DFT results

compound  symmetry  theory  formation energy [eV atom⁻¹]  experiment
VTiO4  No. 38  r2SCAN+U  -2.86  -
Ti3N2  No. 167  r2SCAN  -1.62  -
HgCd3Se4  P-43m  r2SCAN+rVV10  -0.60  -
Sn4TcTi  No. 97  r2SCAN  -0.14  -
HfLi2As2  No. 164  r2SCAN+rVV10  -0.98  -
Ag5B3  No. 140  r2SCAN  0.66  -
In3AgSr2  No. 8  r2SCAN  -0.53  -
Sr10Sb4O3  No. 139  r2SCAN+rVV10  -1.80  -
Sm3BO3S3  No. 2  r2SCAN  -2.88  -
InZn2Zr2  No. 65  r2SCAN  -0.41  -
Mg2Ge3O8  No. 186  HSE06  -2.05  -
rhombohedral Al8Mn5  -  r2SCAN  -0.18  formation enthalpy -0.136 eV/atom (298 K)
Ga2LiNaSi4O12  No. 5  HSE06  -2.57  -
Bi4Te5S  No. 166  optB86b-vdW  -0.26  -
Cd2MgS3  No. 44  r2SCAN+rVV10  -1.07  -
Cu2ZnSiSe4  Pmn21  r2SCAN  -0.49  -